First-principles data

crystal; system; functional; remark; result
bare Co(0001); "reaction Ru(EtCp)(NC4H4) → C11H12NRu* + H* (by C-H scission; Ru(EtCp)(NC4H4) = (ethylcyclopentadienyl)(pyrrolyl)ruthenium), 0.84 nm² cell"; RPBE//r²SCAN+rVV10; "r2SCAN+rVV10 missed its lab check on barriers; a higher saddle may lie on the way; crowded by its periodic images"; transition-state energy (relative to the separated reactants) 1.24 eV
non-crystalline Al2O3 with 7.2 surface OH groups per square nanometer; "reaction WF6 → WF5* + F* at a full inhibitor layer of acetic acid (bound by AcOH + OH* → C2H3O2* + H2O; 5.4 per nm²), 1.11 nm² cell"; r²SCAN+rVV10; "not checked against measurements; from a constrained structure, not a true saddle; one patch of a glass that a learned potential made; the reference layer relaxed to a lower form; the slab has a lower form"; "transition-state energy (relative to the separated reactants) 1.21 eV; activation barrier (from the adsorbed state) 1.77 eV; shift of the transition-state energy by the inhibitor (inhibited less uninhibited surface, each at its best site) 2.67 eV"